DFT results

orthorhombic CaCuAl (No. 74)
functional: r²SCAN
formation energy: -0.3 eV/atom

tetragonal Ti31N38 (No. 115)
functional: r²SCAN
formation energy: -1.7 eV/atom

tetragonal FeGaCrO4 (No. 91)
functional: r²SCAN
formation energy: -2.0 eV/atom

monoclinic Nb2SiTe4 (No. 14)
functional: r²SCAN
formation energy: -0.6 eV/atom

orthorhombic PtGe4 (No. 68)
functional: r²SCAN
formation energy: 0.0 eV/atom

ZrAgH (P4/nmm)
functional: r²SCAN
formation energy: -0.3 eV/atom

tetragonal NaCu2Si2 (No. 139)
functional: r²SCAN
formation energy: 0.0 eV/atom

orthorhombic Ba6Al2Te3O18 (No. 71)
functional: r²SCAN
formation energy: -2.4 eV/atom

cubic RaCl2 (No. 225), no spin
functional: r2SCAN+rVV10
formation energy: -2.9 eV/atom

PbPtF6 (R-3)
functional: r2SCAN+rVV10
formation energy: -2.0 eV/atom

orthorhombic Cs2SrF4 (No. 55)
functional: r2SCAN+rVV10
formation energy: -3.5 eV/atom

rhombohedral CaIn2As2 (No. 166)
functional: r²SCAN
formation energy: -0.8 eV/atom

rhombohedral Ta26C27 (No. 166)
functional: r²SCAN
formation energy: -0.6 eV/atom

BiGeTe3 (Cmc21)
functional: r2SCAN+rVV10
formation energy: -0.2 eV/atom

tetragonal CaCuSb (No. 129)
functional: GGA-PBEsol
formation energy: -0.7 eV/atom

orthorhombic CaTi4SiN3 (No. 51)
functional: r²SCAN
formation energy: -1.3 eV/atom

orthorhombic Nb2Au (No. 67)
functional: r²SCAN
formation energy: -0.1 eV/atom

orthorhombic AgAlO2
functional: HSE06
formation energy: -2.0 eV/atom

monoclinic Li4Ca3Si2N6 (No. 12)
functional: r2SCAN+rVV10
formation energy: -1.2 eV/atom

rhombohedral LiNi12IrO14 (No. 148)
functional: r2SCAN+U
formation energy: -1.2 eV/atom

triclinic Bi4Ge6O17Se (No. 1)
functional: r2SCANh
formation energy: -1.5 eV/atom

MoS3 (Ama2)
functional: r2SCAN+rVV10
formation energy: -0.3 eV/atom
experiment: MoS3 (phase not stated): formation enthalpy -61.2 kcal/mol, or -0.663 eV/atom (298 K)

orthorhombic SmAu4Si2 (No. 65)
functional: r²SCAN
formation energy: -0.5 eV/atom

monoclinic NaLi2Tl3Cu2In2S10 (No. 5)
functional: r²SCAN
formation energy: -0.7 eV/atom

Cd10Ga3O16 (R-3m)
functional: r²SCAN
formation energy: -1.3 eV/atom

triclinic (AsH3)(H2S)7(As4S4)4 (No. 1)
functional: r2SCAN+rVV10
formation energy: -0.1 eV/atom

monoclinic NdSbO4 (No. 15)
functional: r²SCAN
formation energy: -2.5 eV/atom

rhombohedral Mg2TiB4 (No. 166)
functional: r²SCAN
formation energy: -0.5 eV/atom

orthorhombic Fe19Ga3GeTe4 (No. 25)
functional: r²SCAN
formation energy: 0.0 eV/atom

rhombohedral Al9Si8Te8 (No. 166)
functional: r²SCAN
formation energy: -0.2 eV/atom

B6O3N4 (P63/m)
functional: r²SCAN
formation energy: -1.8 eV/atom

rhombohedral Pt2Hf8N7 (No. 160)
functional: r²SCAN
formation energy: -1.7 eV/atom